When N_O near the a-SiO2/a-InGaZnO4 interface (z = 6.5 Å into amorphous InGaZnO4, with z = 0 at interface 1) is calculated with hybrid DFT (HSE06) (remark: one site in one model; the glass itself may hold the carrier; includes a wider rearrangement of the stack; an unsure charge correction; this method missed its lab check), the Et − Ev (+5/+4), a-InGaZnO4 is 1.88 eV and the Et − Ev (+4/-1), a-InGaZnO4 is 2.29 eV.